{"formula": "NiErGe2", "sg": "Cmcm", "xc": "DFT (r2SCAN)", "interband ε2 (0.5 eV)": 46, "interband ε2 (0.75 eV)": 35, "interband ε2 (1 eV)": 24, "interband ε2 (1.25 eV)": 21, "interband ε2 (1.5 eV)": 18, "interband ε2 (2 eV)": 16}